Computed values

Ag2BiGeO5 (space group Pbca, orthorhombic) was studied in r²SCAN+rVV10, where its magnetic moment equals 0.00 μB per atom. The (310) surface of RbCo3Ru4O12 (space group Im-3) was studied in DFT (r2SCAN), where its surface energy equals 1.38 J/m². F2NbSe (space group P4/mmm, tetragonal) was studied in r²SCAN+rVV10, where its calculated band gap equals 0.35 eV. Within DFT (r2SCAN), Sr3ScInSb4 (space group Pmn21) is found to have a volume of 35.2 Å³ per atom. Within HSEsol, H6IrLi3 (space group P-31m, trigonal) is found to have a formation energy of -0.58 eV per atom. inverse spinel nickel manganite (space group P4_122, tetragonal) was studied in r²SCAN+U, where its density equals 5.21 g/cm³ and its energy above competing phases equals -10 meV/atom. Mo5N6 (space group P6_3/mcm, hexagonal) was studied in DFT (r2SCAN), where its formation energy equals -0.59 eV per atom. Ca4Cr6LiO26Sr6 (space group P-3, trigonal) (double counting: following, bands: pbesol, kelvin: 600) was studied in PBEsol+DMFT at 600 K, paramagnetic, where its paramagnet's gap by DMFT equals 0.0 eV, its mass enhancement by DMFT equals 1.85, its electronic heat capacity coefficient γ by DMFT, per formula unit equals 284.2 mJ/(mol K²), its paramagnet's largest lasting local moment along one axis by DMFT equals 0.82 μB and its largest instantaneous local moment along one axis by DMFT equals 1.75 μB.